{"formula": "conversion of [Hg(H2O)6]²⁺ to dissolved [Hg(C2O4)(H2O)3] in water with uptake of one C2O4²⁻ and loss of 3 H2O", "case": "ligand, in any protonation state: oxalate", "xc": "r2SCAN-D4/SMD//B3LYP-D4 with no outer waters", "remark": "the same calculation in ωB97M-V/SMD missed its lab check; the method's mean absolute error on like measurements is 8.8 log units", "log10 of the binding constant at 25 °C": 14.9}
{"formula": "reaction [Bi(H2O)8]³⁺ + C3H4N2 ⇌ [Bi(C3H4N2)(H2O)7]³⁺ + H2O in aqueous solution", "case": "ligand, in any protonation state: pyrazole", "xc": "ωB97M-V/C-PCM//B3LYP-D4 with no outer waters", "remark": "the same calculation in ωB97M-V/SMD missed its lab check", "log10 of the binding constant at 25 °C": 2.7}
{"formula": "reaction [Cu(H2O)6]²⁺ + C3H3N2⁻ ⇌ [Cu(C3H4N2)(OH)(H2O)3]⁺ + 2 H2O in aqueous solution", "case": "ligand, in any protonation state: pyrazole", "xc": "PBE0-D3(BJ)/SMD//B3LYP-D4 with no outer waters", "remark": "the same calculation in ωB97M-V/SMD missed its lab check; the method's mean absolute error on like measurements is 8.8 log units", "log10 of the binding constant at 25 °C": 20.1}
{"formula": "conversion of [Pt(H2O)4]²⁺ to dissolved [Pt(C2O4)(H2O)2] in water with uptake of one C2O4²⁻ and loss of 2 H2O", "case": "ligand, in any protonation state: oxalate", "xc": "LC-ωPBE-D3(BJ)/SMD//B3LYP-D4 with no outer waters", "remark": "the same calculation in ωB97M-V/SMD missed its lab check; the method's mean absolute error on like measurements is 8.8 log units", "log10 of the binding constant at 25 °C": 24.4}